DFT results

InAl₃AsSb₃ (Cm, No. 8) was studied in HSE06 (remark: without LO-TO splitting), where its highest zone-center phonon equals 349 cm⁻¹. Within r2SCAN, intermetallic BaMgCu₂ (C2/m, No. 12) is found to have a density of states within about 0.4 eV of the Fermi level of 0.504 states/eV per atom. In2Ga4Te3SSe2 (Cm) was studied in rev-vdW-DF2 (remark: doubtful: it includes the strain energy of another functional's geometry), where its energy of mixing from InGa2Te2Se and InGa2S2Se in the Cm structure equals 14.54 meV/atom. Mg₂SrS₃ (magnesium strontium sulfide) (P3̄m1, No. 164) was studied in HSE06+BSE, where its refractive index at 589 nm with excitons equals 2.480.